First-principles data

Q: What does optB88-vdW give for Sn3S2Se4 (P3m1, No. 156) (remark: doubtful: it includes the strain energy of another functional's geometry)?
A: The ΔE_f is -0.38 eV atom⁻¹.